Simulation summary

[DFT (r2SCAN)] InGaZnO4 quenched into the amorphous state at 270 K ps⁻¹, O atom (bonded to 2 In and 2 Zn; to 3 In and 1 Zn without the defect; 2.26 Å from the defect) at an O vacancy holding one H (charge +1; as H on metal; the missing O was bonded to 1 In and 3 Zn; nearest metals Zn at 1.9 Å, Zn at 2.3 Å, In at 2.6 Å, Zn at 2.9 Å and Ga at 3.2 Å) (remark: not checked against measurements; a learned potential made the glass; includes a lasting rearrangement of the glass; without the cell's charged background, about 0.2 eV higher per unit of positive charge; with the core hole its sign may differ): initial-state chemical shift of the O 1s binding energy from its mean in the defect-free film = 0.49 eV, defect-induced initial-state shift in the O 1s binding energy of the same atom = 0.60 eV